MnFe3Pt12 (Im-3m) was studied in DFT-r2SCAN (remark: not the ground state), where its cell volume per atom equals 14.8 Å3/atom. Se$_{2}$S (P2$_{1}$, no. 4) (under an applied pressure of 8 GPa) was studied in GLLB-SC (remark: doubtful), where its reciprocal of the direction-averaged inverse hole effective mass equals 0.194 m0. Within DFT-PBEsol, MgSn$_{2}$As$_{2}$ (Cmc2$_{1}$, no. 36) (lattice fixed to that of MgSn$_{2}$Sb$_{2}$) is found to have a mean NN distance of 2.781 Å and a mean distance between the As site and its first-shell neighbors of 3.054 Å. graphite (carbon) (P6$_{3}$/mmc, no. 194) was studied in rVV10, where its R(589 nm) equals 27.70 %, its 589 nm refractive index equals 2.543, its imaginary part of the refractive index at 589 nm equals 1.231, its 193 nm refractive index equals 0.949 and its imaginary part of the refractive index at 193 nm equals 0.393. In the lab, it shows a refractive index of 2.52 (graphite, at 550 nm, ellipsometry). pyrite-type palladium diselenide (under an applied pressure of 6 GPa) was studied in DFT-r2SCAN, where its unit-cell parameter a equals 6.121 Å, its crystallographic density D$_{x}$ equals 7.657 g cm⁻³, its mean NN distance equals 2.443 Å, its d$_{min}$(Se–first shell) equals 2.383 Å, its longest center-to-vertex distance in the Se coordination polyhedron equals 2.564 Å and its volume change equals -5.491 %. Experimentally, PdSe2 (distorted pyrite-type orthorhombic, Pbca) at ambient pressure has a density of 6.77 g/cm³. Within DFT-PBEsol, AgCuAl$_{4}$ (C2/m, no. 12) is found to have a lowest ω$_{opt}$(Γ) (< 0 if imaginary) of 73.11 cm⁻¹. PtAg$_{3}$ (Pm$\bar{3}$m, no. 221) (under an applied pressure of 4 GPa) was studied in DFT-r2SCAN, where its cell volume per atom equals 16.2 Å3/atom. Pt$_{7}$AlGe$_{2}$ (I4/mmm, no. 139) was studied in r²SCAN+rVV10 (remark: doubtful: it includes the strain energy of another functional's geometry), where its formation energy per atom equals -0.54 eV per atom. Within HSE06+D3(BJ), TaWS$_{2}$Te$_{2}$ (P3m1, no. 156) (biaxial ε$_{∥}$ = -2.4%, (0001) plane) (remark: doubtful: the average over energy may be far from the value at the Fermi level itself, and can even change the other way) is found to have a DOS near E$_{F}$ (about ±0.4 eV) of 0.382 states/eV per atom. Within DFT-r2SCAN, La$_{2}$SbSe (Fd$\bar{3}$m, no. 227) (biaxial ε$_{∥}$ = +2.4%, (001) plane) is found to have a DOS near E$_{F}$ (about ±0.4 eV) of 0.474 states/eV per atom, a strain energy of 16.80 meV atom⁻¹ and a mean biaxial stress (tension positive) of 3.343 GPa. Within DFT-HSE06, CaZn$_{2}$O$_{3}$ (Immm, no. 71) is found to have a longest center-to-vertex distance in the O coordination polyhedron of 2.127 Å. Within DFT-r2SCAN, Al5Ga2P6As (R3m) (at 2 GPa) is found to have a cell volume per atom of 20.3 Å3/atom. Within optB88-vdW, C23H12F3NO6Te4 (P-1) (remark: doubtful: it includes the strain energy of another functional's geometry) is found to have a formation energy per atom of -0.26 eV per atom. K$_{5}$CuO$_{2}$Te (P4/mmm, no. 123) was studied in DFT-PBEsol (remark: without LO-TO splitting), where its top zone-centre optical mode equals 627 cm⁻¹. Au$_{2}$BiScSe$_{4}$ (Amm2, no. 38) was studied in PET-OMAD-S (machine-learned potential), where its cell volume per atom equals 26.4 Å3/atom. Within r²SCAN+D3(BJ), Ga$_{5}$Al$_{3}$Te$_{3}$Se$_{5}$ (P3m1, no. 156) is found to have an electron effective mass m* of 0.51 m0.